First-principles data

* GaN, Pt(Ga), charge +1, spin 1, about Cs symmetry, nucleus: Ga with 4 N at 1.94 to 1.95 Å, 3.28 Å from the atom with the most spin, mean of 2 alike: r2SCAN on HSE06 geometries (remark: the ground state is unsure; rough, as it's sensitive to the k-mesh; the isotropic part lacks core polarization; in a test radical the isotropic part was over 25% off the all-electron value) ⁶⁹Ga isotropic hyperfine coupling -10.9 MHz, ⁶⁹Ga anisotropic hyperfine parameter b (A∥ = a + 2b) 1.15 MHz